DFT results

## RhHfP (space group P-62m, No. 189)
HSE06 results
calculated energy band gap: 0.00 eV

## Co2WAl (space group P4/mmm)
r²SCAN results
θD from the mean sound velocity: 530.4 K

## K3GeSe3 (space group C2/m, No. 12), biaxial ε∥ = -1.2%, (010) plane
r²SCAN0 results
calculated energy band gap: 3.73 eV

## defect chalcopyrite Ga2CoS4
LDA results
largest local spin magnetic moment μ_spin: 2.087 μB

## InGa2AsSb2 (space group Imm2, No. 44)
PBEsol results
remark: without LO-TO splitting
highest phonon wavenumber at q = 0 (without LO–TO splitting): 226 1/cm

## MgDyAlPb2 (space group P3m1)
HSE06 results
net spin moment: 0.89 Bohr magnetons per atom

## KRb2Cl3 (space group P-3m1, No. 164)
HSE06 results
average volume per atom: 35.2 Å3/atom

## ordered Ga0.75Al0.25P (space group I-42m, No. 121)
PBEsol results
calculated energy band gap: 1.48 eV

## Hg4SSeTe2 (space group Amm2)
optB88-vdW results
average volume per atom: 32.5 Å3/atom

## TiAuIn2 (space group P4/mmm), -2.4% uniaxial strain along [001]
HSE12s+SOC results
calculated energy band gap: 0.00 eV

## CoNi3Cu2 (space group P3m1)
EAM (force field) results
remark: without LO-TO splitting
highest phonon wavenumber at q = 0 (without LO–TO splitting): 311 1/cm

## Ag2Sc3Cd (space group P4/mmm, No. 123)
r²SCAN results
lowest optical-branch frequency at the BZ center (negative for an imaginary mode): 75.58 1/cm